Calculated properties

Within GGA-PBEsol, TeSe3O (P1) (+4.5% uniaxial strain along [010], other dimensions held) is found to have an energy relative to the unstrained cell of 4.873 meV/atom and a uniaxial stress, positive in tension of 1.341 GPa.
Within PET-OMat-S+D3(BJ) (machine-learned potential), C12H8AuN5O3 (C2) (under biaxial strain of -1.5% in the (001) plane) is found to have an energy relative to the unstrained cell of 0.645 meV/atom and a mean in-plane stress, positive in tension of -0.510 GPa.
Within MACE-MPA-0 (machine-learned potential), Sc5IrIn4 (P4/mmm) (+1% biaxial strain in the (001) plane) is found to have an energy relative to the unstrained cell of 0.758 meV/atom and a mean in-plane stress, positive in tension of 0.538 GPa.
CaInF6 (Fm-3m) (-3% biaxial strain in the (001) plane) was studied in r²SCAN (remark: doubtful), where its energy relative to the unstrained cell equals 20.02 meV/atom.
Within r²SCAN, InAlPSb (P21/m) (-2% biaxial strain in the (001) plane) (remark: doubtful) is found to have an energy relative to the unstrained cell of 6.500 meV/atom.
DyRuNi (Imma) (-1.2% biaxial strain in the (100) plane) was studied in PET-OMat-S (machine-learned potential), where its energy relative to the unstrained cell equals 2.741 meV/atom and its mean in-plane stress, positive in tension equals -2.245 GPa.
Within AM05, ordered Mg0.5Zn0.5S0.5Se0.5 (R3m) ((10-10) plane strained biaxially by +2%, remaining dimensions unchanged) is found to have an energy relative to the unstrained cell of 7.404 meV/atom and a mean in-plane stress, positive in tension of 2.478 GPa.
Within MACE-MPA-0 (machine-learned potential), Lu3ScGe4 (Cm) (+1% biaxial strain in the (010) plane) is found to have an energy relative to the unstrained cell of 2.061 meV/atom and a mean in-plane stress, positive in tension of 1.531 GPa.
Within SevenNet-l3i5 (machine-learned potential), In2Ti2O7 (C2/m) (under biaxial strain of +2% in the (001) plane) is found to have an energy relative to the unstrained cell of 5.935 meV/atom and a mean in-plane stress, positive in tension of 3.297 GPa.
Within GGA-PBEsol, BaMoS4 (I41/a) (under biaxial strain of +2.4% in the (001) plane) is found to have an energy relative to the unstrained cell of 4.021 meV/atom and a mean in-plane stress, positive in tension of 1.009 GPa.
Within GGA-PBEsol, In3Ga3PAs5 (R3) (uniaxial [0001] strain of +1%, laterally clamped) is found to have an energy relative to the unstrained cell of 0.954 meV/atom and a uniaxial stress, positive in tension of 1.308 GPa.
Within PET-OMAD-S (machine-learned potential), Sc6TeSe (Amm2) (+3% biaxial strain in the (001) plane) is found to have an energy relative to the unstrained cell of 14.71 meV/atom and a mean in-plane stress, positive in tension of 3.520 GPa.
Within PET-OMat-S (machine-learned potential), MnCo2Pt8 (C2/m) ((100) plane strained biaxially by -3%, remaining dimensions unchanged) is found to have an energy relative to the unstrained cell of 34.70 meV/atom and a mean in-plane stress, positive in tension of -13.44 GPa.
Within GGA-PBEsol, HfZr2Pd4As4 (Pm) (uniaxial [001] strain of +0.75%) is found to have an energy relative to the unstrained cell of 0.538 meV/atom and a uniaxial stress, positive in tension of 1.352 GPa.
Within r²SCAN, K4Au2PBi (Amm2) (uniaxial [100] strain of -2%) is found to have an energy relative to the unstrained cell of 0.540 meV/atom and a uniaxial stress, positive in tension of -0.250 GPa.
BaTiSe3 (P63/mmc) (-1% uniaxial strain along [0001]) was studied in GGA-PBEsol, where its energy relative to the unstrained cell equals 0.737 meV/atom and its uniaxial stress, positive in tension equals -0.916 GPa.
Within r²SCAN+rVV10, Mo8Cr (I4/mmm) (under biaxial strain of +2% in the (001) plane) (remark: doubtful) is found to have an energy relative to the unstrained cell of 20.63 meV/atom.
ordered Mg0.25Hg0.5Zn0.25Te (P-4m2) (uniaxial [001] strain of -0.5%) was studied in CHGNet 0.3.0 (machine-learned potential), where its energy relative to the unstrained cell equals 0.015 meV/atom and its uniaxial stress, positive in tension equals -0.031 GPa.
FrAgSnCl2F4 (C2) (+1.6% biaxial strain in the (001) plane, other dimensions held) was studied in GGA-PBEsol, where its energy relative to the unstrained cell equals 1.594 meV/atom and its mean in-plane stress, positive in tension equals 0.621 GPa.
Within TM, orthorhombic tridymite (silica) (C2221) (under biaxial strain of +2.4% in the (010) plane) is found to have an energy relative to the unstrained cell of 1.122 meV/atom and a mean in-plane stress, positive in tension of 0.860 GPa.
MoAu4 (C2/m) (under biaxial strain of +1% in the (010) plane) was studied in EAM (force field), where its energy relative to the unstrained cell equals 0.786 meV/atom and its mean in-plane stress, positive in tension equals 0.716 GPa.
orthorhombic Bi2Se3 (Pnma) (+1.5% biaxial strain in the (001) plane) was studied in MACE-MPA-0 (machine-learned potential), where its energy relative to the unstrained cell equals 1.793 meV/atom and its mean in-plane stress, positive in tension equals 0.616 GPa.
ordered Cd0.375Zn0.625S0.75Te0.25 (P3m1) (under biaxial strain of +0.8% in the (0001) plane) was studied in r²SCAN, where its energy relative to the unstrained cell equals 1.068 meV/atom and its mean in-plane stress, positive in tension equals 0.883 GPa.
Within r²SCAN, NbPt5Zn2 (I4/mmm) (under biaxial strain of -3% in the (001) plane) (remark: doubtful) is found to have an energy relative to the unstrained cell of 24.96 meV/atom.
A sheet of CdSnSeTe (-1% biaxial strain in its plane) was studied in GGA-PBEsol, where its energy relative to the unstrained cell equals 1.484 meV/atom and its mean in-plane stress, positive in tension equals -0.354 N/m.
Within PET-OMat-S (machine-learned potential), Fe2NiB (Pnma) (shear strain of +4.5% between the [001] and [100] directions) is found to have an energy relative to the unstrained cell of 5.877 meV/atom and a shear stress of 4.297 GPa.
Within optB88-vdW, sellaite (magnesium fluoride) ((001) plane strained biaxially by -3%, remaining dimensions unchanged) is found to have an energy relative to the unstrained cell of 16.07 meV/atom and a mean in-plane stress, positive in tension of -7.960 GPa.
mercurous sulfate (P2/c) (under biaxial strain of -1.2% in the (001) plane) was studied in r²SCAN+D3(BJ), where its energy relative to the unstrained cell equals 1.088 meV/atom and its mean in-plane stress, positive in tension equals -0.702 GPa.
Within MACE-MPA-0 (machine-learned potential), Mo6MnFeAl4C4 (Cm) (uniaxial [010] strain of +2.4%) is found to have an energy relative to the unstrained cell of 4.781 meV/atom and a uniaxial stress, positive in tension of 5.052 GPa.
Within SevenNet-l3i5 (machine-learned potential), Hf3C2Sb (P63/mmc) (under biaxial strain of -0.75% in the (0001) plane) is found to have an energy relative to the unstrained cell of 1.654 meV/atom and a mean in-plane stress, positive in tension of -2.234 GPa.
Within MACE-MPA-0 (machine-learned potential), 4H-silver (uniaxial [0001] strain of -3%, laterally clamped) is found to have an energy relative to the unstrained cell of 7.740 meV/atom and a uniaxial stress, positive in tension of -4.822 GPa.
Within rigid-ion Morse (force field), LiAlSiGeO6 (P2) (under biaxial strain of +0.5% in the (010) plane) is found to have an energy relative to the unstrained cell of 0.242 meV/atom and a mean in-plane stress, positive in tension of 0.550 GPa.